First-principles data

At the HSE06 ΔSCF on r²SCAN geometries level, an O atom (neighbours Zn at 2.03 Å (which has 4 O), In at 2.14 Å (5 O), In at 2.25 Å (6 O), In at 2.29 Å (6 O); 2.67 Å from the defect) at an O vacancy (charge 0; the missing O was bonded to 3 In and 1 Zn; nearest metals In at 1.7 Å, In at 2.2 Å, Zn at 2.3 Å, In at 2.7 Å and Zn at 3.4 Å) in amorphous In-Zn-O with In:Zn = 2:1 (remark: not checked against measurements; a learned potential made the glass; it may ionize in a larger cell) shows an EB(O 1s) − ⟨EB(O 1s, defect-free film)⟩ of 0.07 eV.

According to ωB97M-V//ωB97X-D3(BJ), the gas-phase dissociation VO(OEt)3⁺ → VO(OEt)2 + OEt⁺ (rearranged) (remark: not checked against measurements) has a D(0 K) of 0.45 eV.

According to DFT-r2SCAN, interstitial F next to interstitial O in zinc-blende SiGe [F-43m] (an ordered alloy, charge +1, Cs symmetry, local vibrational mode: the 4th highest of 5, in a phonon gap) has a fractional contribution to the mode kinetic energy from a Si neighbour 1.61 Å away from the O of the defect of 0.38, a fraction of the mode's kinetic energy localized on the defect's F atom of 0.26, a fractional contribution to the mode kinetic energy from a Ge neighbour 1.84 Å away from the O of the defect of 0.06, a fractional contribution to the mode kinetic energy from a Ge neighbour 2.12 Å away from the F of the defect of 0.05, a normalised kinetic energy distribution (KED) weight of the Ge atom contributing more to the mode out of 2 nearby of 0.05 and a fraction of the mode's kinetic energy on a nearby Ge atom (smaller contribution of 2 such atoms) of 0.05.

According to r²SCAN+rVV10//rev-vdW-DF2, the reaction CoCp2* → Co(Cp)* + (Cp)* on Co/Si-terminated CoSi(100) (remark: the same calculation in rev-vdW-DF2 missed its lab check; the energy of spin polarization is rev-vdW-DF2's; may be off by tenths of an eV, from the treatment of spin; may be too high, as its change with spin is borrowed; the path may rise further; only an estimate, as no saddle converged; the slab's lower magnetic state isn't used) has a transition-state energy relative to the adsorbed reactant of 1.40 eV.

According to ωB97X-D3(BJ), the gas-phase protolysis SnCl4 + (CH3)3CNH2 → Sn((CH3)3CNH)Cl3 + HCl has a d(Sn-Cl) for the reacting bond of reactant 1 of 2.28 Å, a Sn–Cl Mayer bond order in the first reactant (reacting bond) of 1.04, an atomic charge of Sn in the first reactant from Hirshfeld population analysis of 0.56 e, a H–N bond length (reacting bond, second reactant) of 1.02 Å and a MBO of the reacting H–N bond in reactant 2 of 0.99.

According to collision-limit rate theory on ωB97M-V//ωB97X-D3(BJ), HfHCl₃ + H₂ → HfH₂Cl₂ + HCl (gas-phase protonolysis) (remark: this method missed its lab check on rates; no saddle was found, and the real rate may be far lower) has an upper limit to log10 of the reaction efficiency k/k_coll at 100 °C (high-pressure limit) of -26.4, an upper limit to log10 of the reaction efficiency k/k_coll at 200 °C (high-pressure limit) of -20.6, an upper limit to log10 of the reaction efficiency k/k_coll at 300 °C (high-pressure limit) of -16.9 and an upper limit to log10 of the reaction efficiency k/k_coll at 400 °C (high-pressure limit) of -14.2.

According to HSE06-D3(BJ)//r²SCAN+rVV10, the reaction In(CH3)2* + H* → InCH3* + CH4(g) (elimination from an adsorbed fragment; the group's CH3 leaves with the other site's H) at two bonded surface atoms (Al-H and N-In(CH3)2) on otherwise uncovered AlN(101̄0) (simulation box cross-sectional area: 1.23 nm2) (remark: not checked against measurements; a higher saddle may lie on the way; other bonds change too; the forward barrier counts from a state in which a bond has already changed; the saddle covers only a later part of the step; the saddle covers only part of the step; the surface rearranged as it relaxed) has a backward activation energy from the adsorbed product complex of 1.80 eV.

At the HSE06 on r²SCAN geometries level, an O atom (bonded to 3 Ga; 3.00 Å from the defect) at an O vacancy (charge 0; the missing O was bonded to 3 Ga; nearest metals Ga at 1.5 Å, Ga at 1.6 Å, Ga at 2.2 Å, Ga at 3.1 Å and Zn at 3.5 Å) in amorphous Ga-Zn oxide (Ga:Zn = 5:1) (remark: such values missed their lab check; a learned potential made the glass) shows a NQCC C_Q for ¹⁷O of 4.07 MHz.

At the DFT-HSE06 level, the La(Ga) defect in ordered Ga₀.₈₇₅Al₀.₁₂₅As [F4̄3m, No. 216] (ordered compound, not a random alloy, Wyckoff site 4a, 4 × As at d_avg = 2.46 Å) (remark: a further charge may be stable) shows a single stable charge state of the dopant of 0.00 e.

At the ωB97X-D3(BJ) level, the product complex of the gas-phase ligand exchange Ti(CH3CH(CH3)O)4 + Al(CH3)3 → Ti(CH3CH(CH3)O)3(CH3) + Al(CH3CH(CH3)O)(CH3)2 (singlet) shows a ΔS(298 K, 1 bar) relative to separated reactants of -220.8 J/(mol K), an O–Al distance for the extra bond between the two reactants of 1.84 Å, a Mayer bond order of the additional O–Al bond between the two reactants of 0.58 and a Hirshfeld charge of the first reactant fragment of 0.15 e.

At the r²SCAN+rVV10 on rescaled rev-vdW-DF2 geometries level, Al_N in the outermost plane of the TiN(100) surface (structural relaxation displaces aluminum from the site) (remark: the same calculation in rev-vdW-DF2 missed its lab check on pure metals) shows an E_sub(Al_N), references solid Al and gaseous NH₃ − 3/2 H₂ of 2.99 eV.

At the HSEsol level, Li on Ga's site next to S on N's site in wurtzite GaN [P63mc] (in its lowest form at each charge) (remark: not checked against measurements) shows a lowest principal value of the force dipole tensor at defect charge q = -1, Fermi level at the top of the valence band (positive when it dilates the crystal) of 12.0 eV, an intermediate principal value of the elastic dipole tensor (positive = expansive) for charge state -1, Fermi level at the VBM of 12.9 eV and a largest principal elastic dipole component, q = -1, Fermi level referenced to and set at the VBM (positive sign for lattice dilation) of 15.9 eV.

At the LAK + defect scattering theory level, Nᵢ–V(Ni) in Ni₅Al₃ [Cmmm, No. 65] (vacant Ni 2a site, cell with a shorter than b) (remark: not checked against measurements) shows an orientationally averaged specific residual resistivity (dilute limit) of 41.7 μΩ cm per at.%.

At the DFT-r2SCAN level, a Zn atom (bonded to 5 O; to 4 O without the defect; 3.17 Å from the defect) at an O vacancy holding one H (charge -1; as H on metal; the missing O was bonded to 2 Ga and 1 Zn; nearest metals Ga at 1.4 Å, Zn at 1.9 Å, Ga at 2.3 Å, Ga at 3.0 Å and Zn at 3.4 Å) in a-InGaZnO₄ (remark: not checked against measurements; a learned potential made the glass; it may ionize in a larger cell; metals trap two of the electrons, and in HSE06 such forms are almost never as stable as charge +1; without the cell's charged background, about 0.2 eV higher per unit of positive charge; with the core hole its sign may differ) shows an initial-state chemical shift of the Zn 1s binding energy from its mean in the defect-free film of -0.41 eV and a Zn 1s BE shift (initial state only, same atom, defective minus pristine) of -0.03 eV.

At the harmonic transition-state theory on r²SCAN+rVV10//rev-vdW-DF2 level, the reaction HiPr-amd* → iPr-amd* + H* on Al/Cu-terminated η2-CuAl(001) (axes b < c < a) (HiPr-amd: N,N'-diisopropylacetamidine, iPr-amd: N,N'-diisopropylacetamidinate) (remark: the same calculation in rev-vdW-DF2 missed its lab check on barriers; the barrier may be far too high, as the path may not begin at the reactant's lowest pose) shows a log10 of the forward rate constant in s⁻¹ at 200 °C of 5.3, a log10 of the forward rate constant in s⁻¹ at 300 °C of 6.9, a log10 of the forward rate constant in s⁻¹ at 400 °C of 8.0, a log10 of the backward rate constant in site⁻¹ s⁻¹ at 300 °C and unit coverages of 0.9 and a log10 of the reactive sticking coefficient at 300 °C of 0.0.

At the ωB97M-V/SMD//B3LYP-D4 level, the initial intermediate in aqueous-phase Zr–O bond breaking by H₃PO₄ in the Zr(OH)F₂–OZr(OH)₃ cluster model of ZrO₂ (3 further explicit waters, etchant at 1 mol/L, a path on which the metal first binds the new group; at this point: with the bond whole and a new group other than water on the metal) shows a Wiberg index of the scissile Zr–O bond to the leaving group of 0.96, an IAO net charge q(Zr) of the central atom of 1.80 e and a partial charge on the leaving oxygen from intrinsic atomic orbital analysis of -0.79 e.

At the r²SCAN on HSE06 geometries level, Hf(Al)–V(Al) in theta-Al₂O₃ (charge -1, spin 1/2, on the Al site with 4 O at a mean 1.77 Å and the Al site with 6 O at a mean 1.93 Å, about Cs symmetry, nucleus: Al with 6 O at 1.80 to 2.08 Å, part of the defect, 6.32 Å from the atom with the most spin) (remark: the isotropic part lacks core polarization) shows a ²⁷Al isotropic hyperfine coupling constant of -0.15 MHz and an axial part b of the aluminum-27 hyperfine interaction (A∥ = A_iso + 2b) of 0.07 MHz.

According to DFT-HSE06, C_O with added H near the a-Al₂O₃/a-In₃GaZn₂O₈ interface (0.3 angstroms inside the Al₂O₃ (amorphous) from interface 1) (remark: one site in one model; the glass itself may hold the carrier; the passivant doesn't stay bonded at the defect; includes a wider rearrangement of the stack; an unsure charge correction; this method missed its lab check) has a (+7/+5) charge transition level above the a-In₃GaZn₂O₈ VBM of 2.24 eV.

According to HSE06 on r²SCAN geometries, an O atom (bonded to 1 In and 2 Zn; 1.69 Å from the defect) at interstitial H (charge +1; as a hydroxyl; nearest metals Zn at 2.5 Å, Zn at 2.5 Å, In at 2.6 Å, Zn at 2.9 Å and Zn at 2.9 Å) in amorphous In-Zn-O with In:Zn = 1:1 (remark: such values missed their lab check; a learned potential made the glass) has a NQCC C_Q for ¹⁷O of 3.26 MHz.

At the DFT-HSE06 level, F(O)–Ti(Hf) in ordered Hf₀.₅Zr₀.₅O₂ [Pc, No. 7] (polar orthorhombic phase, Hf and Zr in alternate (001) planes, charge +2, spin 1/2, on the O site with 1 Hf and 2 Zr at a mean 2.11 Å, about C1 symmetry, nucleus: Ti with 6 O at 1.88 to 2.11 Å and 1 F at 2.44 Å, part of the defect, 2.1 Å from the atom with the most spin) (remark: transition-metal guests' couplings missed their lab check; the orbital term is left out, and may be large) shows an axial component of the ⁴⁷Ti hyperfine tensor, (A∥ − a_iso)/2 of 0.23 MHz.

At the optB88-vdW//rev-vdW-DF2 level, the reaction Sc(MeCp)3* → Sc(MeCp)2* + (MeCp)* on Al/Sc-terminated Al3Sc(111) precovered with 15.3 Al per nm² (slab area 2.03 × 10⁻¹⁴ cm² per cell) (remark: the same calculation in rev-vdW-DF2 missed its lab check on clean surfaces' barriers; the surface itself rearranges; the barrier may be too high, as the path starts above the reactants' lowest state; only an estimate, as no saddle converged) shows a transition-state energy relative to the adsorbed reactant of 1.27 eV.

At the DFT-r2SCAN level, vacancy-mediated Cd diffusion in Mo₃Al [Pm3̄n, No. 223] (Mo-substitutional, in a pair with V_Mo, rich limits at Δμi = 0 or zero vacancy formation energy, whichever is reached first, without other compounds) (remark: this method missed its lab check; an upper bound; diffusion in real samples may be far faster) shows a Q with thermal equilibrium vacancies (Mo-rich limit) of 5.79 eV and a Q with thermal equilibrium vacancies (Al-rich limit) of 5.44 eV.

According to DD-RSH-CAM, the Se(O) defect in hafnon (HfSiO₄) has a (2+/4+) CTL above the VBM of 2.99 eV, a (2+/4+) CTL below the CBM of 5.91 eV, a (2-/0) CTL above the VBM of 7.09 eV and a (2-/0) CTL below the CBM of 1.80 eV.

According to RPBE, adsorbed Bi cluster of size n = 5 on Rh(111) (no reaction with the surface) (remark: the same calculation in r2SCAN+rVV10 missed its lab check; a larger cell may hold a lower, longer shape) has a total energy difference, heaped or upright configuration minus flat-lying configuration of 2.55 eV.

At the rev-vdW-DF2 level, the band of the rock of CH3 bonded to Si (the lower in wavenumber of 2 such; one mode per cell) at the reacting site after the step O-H* + SiMe3(NEt2) → O-SiMe2(NEt2)* + CH4 on OH-terminated α-cristobalite SiO₂(101) with 4.9 single Si-OH groups per nm² (computational cell 1.6 nm² in area) (remark: such values missed their lab check in r2SCAN+rVV10; the product may have lower forms) shows a harmonic vibrational wavenumber ν̃ of 732 cm^-1.

According to ωB97M-V//ωB97X-D3(BJ), the gas-phase ligand exchange Cu(P(CH3)3)Cp + Al(CH3)3 → Cu(P(CH3)3)(CH3) + Al(CH3)2Cp (remark: not checked against measurements) has a H(TS) − ΣH(isolated starting reactants) at 298 K for step 1 of 2 on the singlet path of -33.7 kJ/mol.

According to ωB97X-D3(BJ), the gas-phase reaction Mo(CO)5 + Si(OH)(CH3)(OSiH3)2 → MoH(OSi(CH3)(OSiH3)2)(CO)5 (second reactant: a molecular model of a silanol beside a methyl; surface modeled: a low-k organosilicate) (remark: the path may end in a higher isomer of the product) has a change in zero-point energy on reaction of -4.4 kJ/mol.

At the HISS level, an O vacancy with added H near the interface of orthorhombic Hf0.5Zr0.5O2(100) on amorphous SiO2 (5.9 Å into the orthorhombic Hf0.5Zr0.5O2 from interface 1) (remark: one site in one model; a metastable level in HSE06; the passivant doesn't stay bonded at the defect; its depth differs with its charge; the same calculation in HSE06 missed its lab check) shows an Et − EV (+2/+1, o-Hf₀.₅Zr₀.₅O₂) of 1.71 eV.

At the optB86b-vdW on r²SCAN geometries level, vacancy-mediated vanadium diffusion in Ta₂N [P3̄1m, No. 162] (substitutional on the Ta site, paired with V_Ta) (remark: not checked against measurements; activation energies built on it missed their lab check) shows an in-plane migration barrier, (001) plane of 3.45 eV, an upper bound on the migration barrier for three-dimensional diffusion of 3.77 eV and an energy of the highest solute–vacancy exchange transition state above the lowest-energy solute–vacancy pair of 2.96 eV.

According to PBEsol on HSE06 geometries, P(In)–V(In) in cubic InP [F4̄3m, No. 216] (charge 0, spin 1/2, about Cs symmetry, nucleus: P with 4 In at 2.56 to 2.57 Å, 4.06 Å from the atom with the most spin) (remark: a lower, rearranged state exists; the isotropic part lacks core polarization; in a test radical the isotropic part was over 25% off the all-electron value) has an isotropic ³¹P hyperfine coupling constant of 27.0 MHz and a ³¹P anisotropic hyperfine coupling constant b (A∥ = a + 2b) of 15.9 MHz.

At the LDA on r²SCAN+rVV10 geometries level, an isolated slab with 8 metal-atom layers built from bulk ferroelectric Pca21 HfO₂ in the (101) orientation (polar axis ∥ c, 3 O removed and 3 NH put in instead at each surface of a 36 Å² cell) (remark: not checked against measurements; includes the effect of the field from its faces' net charge; the bare film is only metastable; it may have no barrier to the lower form; only metastable) shows a ΔE per O → NH substitution vs. the bare slab (NH₃ in, H₂O out, negative if favorable) of 0.872 eV.

At the LAK on r²SCAN geometries level, an O atom (bonded to 3 In and 1 Zn; 3.57 Å from the defect) at an O vacancy (charge +2; the missing O was bonded to 4 In; nearest metals In at 2.3 Å, In at 2.4 Å, In at 2.5 Å, In at 2.6 Å and Ga at 3.5 Å) in a-In–Ga–Zn–O with cation ratio In:Ga:Zn = 3:1:2 (remark: such values missed their lab check; a learned potential made the glass) shows a NQCC C_Q for ¹⁷O of -1.68 MHz.